With rev-vdW-DF2, we obtain for Ru(10-11) with adsorbed CCCHCC (remark: this method missed its lab check) a reaction energy of formation from gaseous CH₄ and gaseous H₂ of 5.31 eV. Calculations on adsorbed AlBrI₃ on Al-terminated Al₃Ta(110) with r2SCAN+rVV10//rev-vdW-DF2 (remark: the same calculation in rev-vdW-DF2 missed its lab check; a bond is so stretched that an adsorbate may be little more than its pieces; some starts fell apart, so it may be short-lived) yield an E_f (vs. Al(s), HBr(g), HI(g), H₂(g)) of -6.63 eV. Calculations on the AlHF adsorbate on the Al/Co-terminated CoAl(110) facet with optB88-vdW//rev-vdW-DF2 (remark: the same calculation in rev-vdW-DF2 missed its lab check) yield a formation energy relative to Al(s) and HF(g) of -3.43 eV. Calculations on CCHCHC(C)O adsorbed on Rh(211) with RPBE//rev-vdW-DF2 (remark: the same calculation in rev-vdW-DF2 missed its lab check) yield a formation energy relative to CH₄(g), H₂O(g) and H₂(g) of 7.11 eV. With RPBE//rev-vdW-DF2, we obtain for W(110) with adsorbed WO(C₂H₅)F₃ (remark: the same calculation in rev-vdW-DF2 missed its lab check) an energy of formation from W(s), CH₄(g), HF(g), H₂O(g) and H₂(g) of -1.03 eV. With HSE06 (relaxed in HSE06), we obtain for amorphous gallium zinc oxide (1:2 Ga:Zn) with one O replaced by Cl (on O site, pre-defect bond distances 1.85 Å to Ga and 1.97/2.02/2.12 Å to Zn, E_C − E_F = 0, w.r.t. ½Cl₂ and ½O₂) (remark: a learned potential made the glass; not checked against measurements; one site in one model; the ion has left its site, so it's more like an interstitial near a neutral vacancy) an E_form, charge state -1 of 2.02 eV. Calculations on interstitial F in amorphous In-Ga-Zn oxide (In:Ga:Zn = 3:1:2) (at a site where it rests at charge -1 as a fluoride ion, with F bonded to Ga at 1.83 Å, In at 2.24 Å, Fermi level at the conduction band minimum, against ½F2) with HSE06 (relaxed in HSE06) (remark: a learned potential made the glass; not checked against measurements; one site in one model) yield an E_form, charge state -1 of -2.88 eV. Calculations on Mo(PF3) adsorbed on Si-terminated hexagonal MoSi2(10-11) with rev-vdW-DF2 (remark: this method missed its lab check) yield an E_f (vs. Mo(s), HF(g), PH₃(g), H₂(g)) of -1.60 eV. With RPBE//rev-vdW-DF2, we obtain for Ti(N(CH3)2)3Cp(NH) adsorbed on N/Ti-terminated TiN(100) (remark: the same calculation in rev-vdW-DF2 missed its lab check) an E_f (vs. Ti(s), CH₄(g), NH₃(g), H₂(g)) of 13.69 eV. With optB88-vdW//rev-vdW-DF2, we obtain for Mo(111) with adsorbed MoO(OH)I₂ (remark: the same calculation in rev-vdW-DF2 missed its lab check) an E_f (vs. Mo(s), HI(g), H₂O(g), H₂(g)) of -7.93 eV. Calculations on atomic H adsorbed on Ni/Si-terminated NiSi(111) precovered with 1.3 (Cp) per nm² (1.54 nm² surface supercell) with RPBE//rev-vdW-DF2 (remark: the same calculation in rev-vdW-DF2 missed its lab check on clean surfaces) yield a formation energy E_f with respect to gaseous H₂ of -0.62 eV. With rev-vdW-DF2, we obtain for adsorbed CH₃CH₂CH₂C on the Ru/Si-terminated (110) surface of CsCl-type RuSi (remark: this method missed its lab check) a reaction energy of formation from gaseous CH₄ and gaseous H₂ of 3.03 eV. With rev-vdW-DF2, we obtain for CH₂CHCH₂ adsorbate on Ni-terminated δ-Ni₂Si(100) (lattice axes b < a < c) (remark: this method missed its lab check) a reaction energy of formation from gaseous CH₄ and gaseous H₂ of 1.94 eV. With HSE06, we obtain for Cl on O's site in amorphous In-Ga-Zn oxide (In:Ga:Zn = 2:1:1) (at an O site originally bonded to Ga at 1.84 Å, Zn at 1.86 Å, In at 2.14 Å, Fermi level at the conduction band minimum, against ½Cl2 and ½O2) (remark: a learned potential made the glass; not checked against measurements; one site in one model) an E_form, charge state -1 of 2.63 eV. With rev-vdW-DF2, we obtain for surface-bound cyclo-CH(SiI)CHCHCHCH on Si-terminated, (210)-oriented TiSi (unit cell with b < c < a) (remark: this method missed its lab check) a formation energy referenced to gas-phase HI, SiH₄, CH₄ and H₂ of 3.48 eV. Calculations on substitutional F at the O site in a-InGaZnO with In:Ga:Zn = 2:3:1 (fourfold oxygen site, bonds before substitution 1.88 and 2.02 Å to Ga, 2.12 Å to Zn and 2.22 Å to In, ε_F at the CBM, ½F₂ and ½O₂ as references) with HISS (remark: a learned potential made the glass; not checked against measurements; one site in one model) yield an E_form, charge state +1 of -0.21 eV and an E_form, charge state -1 of 0.98 eV. Calculations on Cl on O's site in amorphous In-Ga-Zn oxide (In:Ga:Zn = 2:1:2) (mean over sites, Fermi level at the conduction band minimum, against ½Cl2 and ½O2) with DD-PBE0 (remark: a learned potential made the glass; not checked against measurements) yield an E_form, charge state +1 of 2.32 eV. With optB88-vdW//rev-vdW-DF2, we obtain for Mo((CH3)3CN)2(NH2) adsorbed on Mo/N-terminated β-Mo2N(001) (remark: the same calculation in rev-vdW-DF2 missed its lab check; the program warned about an electronic state) an E_f (vs. Mo(s), CH₄(g), NH₃(g), H₂(g)) of 2.02 eV. With r2SCAN, we obtain for one added water molecule (whole or as two hydroxyls) in amorphous In-Zn oxide (In:Zn = 1:1) (at a site beside a void where it rests at charge 0 as two hydroxyls, with O bonded to Zn at 1.98 Å, Zn at 2.08 Å, In at 2.32 Å, and O bonded to Zn at 2.03 Å, Zn at 2.03 Å, In at 2.24 Å, Fermi level at the conduction band minimum, against water vapour) (remark: a learned potential made the glass; not checked against measurements, and a related check on crystals missed; without dispersion; one site in one model; includes a lasting rearrangement of the glass) an E_form, charge state 0 of -1.80 eV. Calculations on Cp adsorbed on Si-terminated MnP-type RhSi(011) (axes b < a < c) with optB88-vdW//rev-vdW-DF2 (remark: the same calculation in rev-vdW-DF2 missed its lab check) yield a reaction energy of formation from gaseous CH₄ and gaseous H₂ of 4.95 eV. Calculations on atomic Ir adsorbed on Al/Ir-terminated IrAl(110) with rev-vdW-DF2 (remark: this method missed its lab check) yield a formation energy relative to the Ir bulk phase of 1.71 eV. Calculations on amorphous indium zinc oxide (1:3 In:Zn) with one O replaced by N (O site originally coordinated by three Zn (1.96, 1.96, 1.99 Å) and one In (2.18 Å), E_F at the CBM, referenced to ½N₂ and ½O₂) with HSE06 (relaxed in HSE06) (remark: a learned potential made the glass; not checked against measurements, and a related check on crystals missed; one site in one model; may include the glass's own relaxation) yield an E_form, charge state +1 of 5.61 eV, an E_form, charge state 0 of 4.82 eV and an E_form, charge state -1 of 4.29 eV. Calculations on interstitial F in amorphous In-Ga oxide (In:Ga = 1:1) (at a site where it rests at charge -1 as a fluoride ion, with F bonded to Ga at 1.97 Å, In at 2.24 Å, Fermi level at the conduction band minimum, against ½F2) with HISS (remark: a learned potential made the glass; not checked against measurements; one site in one model) yield an E_form, charge state -1 of -3.83 eV. With r2SCAN, we obtain for hydrogen interstitial near the heterointerface of an amorphous SiO₂ film on amorphous InGaZnO₄ (0.6 Å into the amorphous InGaZnO4 from interface 2, bonded to 1 O at charge +1, bonded to 1 O at charge -1, Fermi level at the VBM of amorphous InGaZnO4, against H2 molecules) (remark: one site in one model; probably a metastable form; not checked against measurements) an E_form(q = 0) of 2.12 eV.